We ran r2SCAN+rVV10 on a neutral N vacancy defect (site 4 of 8) in ordered In0.375Ga0.125Al0.5N (P3m1) (48-atom simulation cell) and found that its calculated E_LUMO − E_HOMO is 0.326 eV.